Simulation summary

Calculations on a H interstitial defect in Ga3Ni2 (space group P-3m1) with DFT (r2SCAN) (remark: in a cell of 15 atoms) yield a binding energy of one added H atom of -0.76 eV and a volume that one added H atom takes up of 3.0 Å³.
With DFT (r2SCAN), we obtain for a H interstitial defect in PtY2Sb2 (space group R3m) a binding energy of one added H atom of -0.67 eV, a volume that one added H atom takes up of 2.0 Å³ and a change of the cell's net moment with one H atom added of 0.00 μB.
Calculations on interstitial H in Zn17Zr17TaN36 (space group Cm) with DFT (r2SCAN) yield a binding energy of one added H atom of 2.16 eV, a volume that one added H atom takes up of 0.3 Å³ and a change of the cell's net moment with one H atom added of 0.00 μB.
Calculations on interstitial H in LaCrO3 (space group Pnma) with DFT (r2SCAN) yield a binding energy of one added H atom of -2.63 eV, a volume that one added H atom takes up of 10.4 Å³ and a change of the cell's net moment with one H atom added of 1 μB.